Simulation summary

Task: estimate the r2SCAN+rVV10 with HSE06 band edges result for P42/mnm MgF2(100) on Fm-3m ScN(100).
Answer: valence band step from ScN to MgF2 -6.27 eV and conduction band step from ScN to MgF2 2.43 eV

Task: estimate the GGA-PBEsol result for Sr2PdSn6 [#64].
Answer: modulus of rigidity 27 GPa and modulus of elasticity 69 GPa

Q: What does r2SCAN with hybrid band edges give for amorphous Ga0.8Sr0.2O1.4 on GaN (remark: a learned potential made the glass)?
A: The valence band step from Ga0.8Sr0.2O1.4 to GaN is 1.28 eV.

Task: estimate the a dielectric-dependent hybrid with spin–orbit coupling result for the β-Al0.25In0.25Ga1.5O3/β-(AlxIn1−x)2O3 (x = 0.75) interface on a (−201) β-Al0.25In0.25Ga1.5O3 substrate.
Answer: conduction band step from β-Al0.25In0.25Ga1.5O3 to β-Al1.5In0.5O3 0.912 eV, computed band gap of β-Al0.25In0.25Ga1.5O3 4.95 eV and computed band gap of β-Al1.5In0.5O3 6.08 eV

Task: estimate the r2SCAN+rVV10 result for Cmcm InI(001) on P63/mmc BN(0001).
Answer: work of separation (WoS) 0.255 J/m², d_min (film–substrate) 3.56 Å and interfacial dipole energy 0.340 eV

Q: What does r2SCAN+rVV10 give for the NbN(001) (rock salt structure)–TiN(001) interface?
A: The interfacial cleavage energy is 1.29 J/m², the work of adhesion (capped at twice the metal surface energy) is 1.29 J/m², the contact angle (CA) is 106 degrees and the film–substrate separation is 2.28 Å.

Task: estimate the HSE06 with r2SCAN's spin-orbit shift result for monolayer WSSe stacked on monolayer ZrSeS.
Answer: computed band gap of ZrSeS 1.38 eV and computed band gap of WSSe 1.90 eV

Q: What does r2SCAN with HSE06 band edges give for the Rh3Sr/amorphous HfO2 interface (remark: a learned potential made the glass; doubtful)?
A: The φBp is 4.25 eV.